Simulation summary

## pristine Pt(111) compared to a-SiO2 with a surface OH density of 4.1 per nm², initial uptake of MoCl5 after the inhibitor trimethoxy(propyl)silane (100 Pa; a full layer wherever it stays), precursor partial pressure 10 Pa
transition-state theory on rev-vdW-DF2//r2SCAN+rVV10 (no better than guessing on published processes) results
remark: this method missed its lab check on sticking probabilities; first steps on ideal surfaces, not a film's selectivity; one patch of a glass that a learned potential made; the limits are for a further step that takes 1 s or no time; the slab has a lower form; this approach missed its lab check on selectivity; uptake on Pt(111) is rough; uptake on SiO2 may be too low
lower bound on the orders of magnitude by which uptake is faster on Pt(111) than on SiO2 at 550 °C: 0.3
upper limit of the log10 uptake-rate ratio Pt(111)/SiO2 at 550 °C: 2.8